crystal & system & theory & remark & electron barrier shift ΔΦe at the upper interface (nonstoichiometric minus stoichiometric) [eV] \\
\hline
FE Hf₀.₅Zr₀.₅O₂(001) (Pca2_1) between Si-terminated CoSi₂(001) plates with no voltage across them & 8 cation planes thick, ordered alloy, fluorite-type CoSi2 strained to fit the film, abrupt single-domain model, polarization counted from cubic fluorite, with 1/2 O removed and 1/2 N added for each outermost cation at its top interface, polarized away from the top interface & RPBE on r2SCAN+rVV10 geometries & not checked against measurements; the electrode is strained by up to 5.1% & -0.02 \\
a shorted capacitor of wurtzite Al0.67Sc0.33N (0001) between Mo(110) electrodes & 8 cation planes thick, ordered alloy with zigzag chains of the rarer cation, bcc Mo strained to fit the film, single domain, with 1/3 O added for each outermost cation at its top interface, polarized away from the top interface & RPBE on r2SCAN+rVV10 geometries & not checked against measurements; an interface reacted & 0.32 \\
metal-ferroelectric-metal stack of (111)-oriented Pca2_1 Hf₀.₅Zr₀.₅O₂ and Pt(111) electrodes at zero bias & 6 cation planes thick, ordered alloy, fcc Pt strained to fit the film, abrupt single-domain model, polarization counted from cubic fluorite, with W in place of all the outermost cations and 1 O added for each outermost cation at its top interface, polarized toward the top interface & LDA on r2SCAN+rVV10 geometries & not checked against measurements; an electrode reconstructed; the film became distorted at an interface; an electrode reconstructed in the reference capacitor & -0.47 \\
orthorhombic (Pca2_1) Hf₀.₅Zr₀.₅O₂(001) ferroelectric capacitor with N-terminated TiN(111) electrodes at zero bias & film of 8 cation layers, ordered alloy, rock-salt TiN strained to the film lattice, abrupt monodomain model, polarization zero in cubic fluorite, O deficit of 1/2 per outermost cation at the top interface, polarization pointing away from the top interface & LDA on r2SCAN+rVV10 geometries & not checked against measurements; an electrode reconstructed in the reference capacitor & -0.23 \\
slab of hexagonal wurtzite AlN(0001) in contact on both sides with the (0001) surface of short-circuited ruthenium electrodes & 8 cation planes thick, hcp Ru strained to fit the film, abrupt single-domain model, with 1/3 N removed for each outermost cation at its top interface, polarized toward the top interface & TASK on r2SCAN+rVV10 geometries & not checked against measurements; sensitive to the k-mesh in the reference capacitor & -3.00 \\
metal-ferroelectric-metal stack of (111)-oriented Pca2_1 Hf₀.₅Zr₀.₅O₂ and Rh(111) electrodes at zero bias & 6 cation planes thick, ordered alloy, fcc Rh strained to fit the film, abrupt single-domain model, polarization counted from cubic fluorite, with 1 O added for each outermost cation at its top interface, polarized toward the top interface & PBEsol on r2SCAN+rVV10 geometries & not checked against measurements & 0.69 \\
wurtzite-phase Al₀.₆₇Sc₀.₃₃N (0001) layer between two grounded Ti-terminated TiN (111) contacts & 8 cation planes thick, ordered alloy with zigzag chains of the rarer cation, rock-salt TiN strained to fit the film, single domain, with 1/3 F added for each outermost cation at its top interface, polarized away from the top interface & LDA on r2SCAN+rVV10 geometries & not checked against measurements; the electrode is strained by up to 5.6%; an interface reacted; a band edge is near the Fermi level in r2SCAN+rVV10, so carriers may spill into the film & -0.46 \\